* wurtzite AlN with 4.17% Ca and 4.17% Si on the cation sublattice, stress-free, one quasi-random Al44Ca2Si2N48 cell, single domain: PBEsol (remark: not checked against measurements) piezoelectric stress coefficient e33 1.56 C/m2, piezoelectric stress coefficient e31 -0.62 C/m2, piezoelectric stress coefficient e15 -0.37 C/m2, thin-film piezoelectric stress constant e31,f (clamped) -1.12 C/m2
* In2LiRu (space group Fm-3m): r²SCAN (remark: not checked against measurements) fraction of the Fermi surface area on open sheets 46 %, fraction of the total Fermi surface area in closed hole pockets 22 %, fraction of the total Fermi surface area in closed electron pockets 32 %
* amorphous InGaZnO4 with 6.9 OH per nm², MoO2Cl2 adsorbed, 1.16 nm² cell: r2SCAN+rVV10 (remark: one patch of a glass that a learned potential made; the adsorbed molecule has a nearly broken bond; the slab has a lower form) Δμ_z of the cell on adsorption, with z along the outward normal and positive meaning positive end outward -0.33 e Å, zero-point correction to the adsorption energy, ΔE_ZPE 0.07 eV, harmonic adsorption entropy at 250 °C and 1 bar -217 J/(mol K)
* reactant adduct of the vapor-phase abstraction step GeCl2 + H → GeCl + HCl, doublet: ωB97M-V//ωB97X-D3(BJ) (remark: not checked against measurements) ΔH(298 K) relative to separated reactants -138.7 kJ mol⁻¹
* MoCl5 adsorbed on the Mo(110) surface precovered with 10.7 × 10^14 O atoms/cm², 1.12 nm² cell: r2SCAN+rVV10//rev-vdW-DF2 (remark: the same calculation in rev-vdW-DF2 missed its lab check on clean surfaces; the layer rearranges into a higher form than its reference, and a lower one may exist; it may split as it lands; the layer has a lower arrangement that the search missed) E_ads (negative if bound) -3.18 eV
* wurtzite ZnO alloyed with Mg at 16.7% of the cation sites, stress-free, one quasi-random Zn40Mg8O48 cell: r2SCAN+rVV10 (remark: not checked against measurements) stiffened longitudinal acoustic velocity along c 6.67 km s⁻¹
* wurtzite AlN with Mg on 25% of the cation sites and Ti on 25% of the cation sites, stress-free, one quasi-random Al24Mg12Ti12N48 cell, lowest unconstrained path found for polarization reversal in 48 formula units: HSE06 on r2SCAN+rVV10 geometries (remark: not checked against measurements; its saddle is one of uniform reversal) activation barrier for ferroelectric switching 42.0 meV per formula unit
* beta-Si3N4 (space group P63/m), Ca on Si's site, charge -2, no free-carrier scattering, 1e20 defects/cm³: r2SCAN + T-matrix and Boltzmann transport (remark: this method missed its lab check on dopants that give free carriers; this method makes the pure crystal's conductivity far too high) ⟨τ_ph-def⁻¹⟩ at 2 THz (mass difference only) 0.024 ns⁻¹, ⟨τ_ph-def⁻¹⟩ at 3 THz (mass difference only) 0.17 ns⁻¹, ⟨τ_ph-def⁻¹⟩ at 4 THz (mass difference only) 0.46 ns⁻¹, ⟨τ_ph-def⁻¹⟩ at 6 THz (mass difference only) 3.8 ns⁻¹, ⟨τ_ph-def⁻¹⟩ at 8 THz (mass difference only) 11 ns⁻¹, ⟨τ_ph-def⁻¹⟩ at 12 THz (mass difference only) 11 ns⁻¹
* gas-phase dissociative ionization e⁻ + HCOOMe → OCH3⁺ (rearranged) + HCO + 2 e⁻, parent molecule: methyl formate: ωB97M-V//ωB97X-D3(BJ) thermochemical threshold at 0 K 11.38 eV
* SiGe (space group F-43m), recoiling Si atom, bonded to 4 Ge, 144-atom cell at 0 K, kicked about 3° off [110], 38° from pointing at a bonded neighbour, on a line that passes 0.2 Å from the Si atom 3.9 Å ahead, one trajectory after a recoil of 20.6 eV: PBEsol on r2SCAN geometries (remark: not checked against measurements) stored energy E_stored of the displacement damage after structural relaxation 5.36 eV
* the gas-phase ion-pair formation e⁻ + SiCl3(NH3) → SiCl3⁻ + NH3⁺ + e⁻: r2SCAN-D4//ωB97X-D3(BJ) (remark: not checked against measurements) thermochemical threshold at 0 K 7.59 eV
* the product complex of the gas-phase protolysis HfF4 + HCl → HfClF3 + HF, singlet: ωB97X-D3(BJ) d(Hf–F) for the bond broken by the reaction 2.43 angstrom, Hf-F MBO (bond broken on reaction) 0.21, d(H–Cl) for the bond broken by the reaction 2.30 angstrom, H-Cl MBO (bond broken on reaction) 0.07, separation of the hafnium and chlorine atoms between which the reaction forms a bond 2.40 angstrom, Mayer bond order of the Hf–Cl bond formed in the reaction 0.90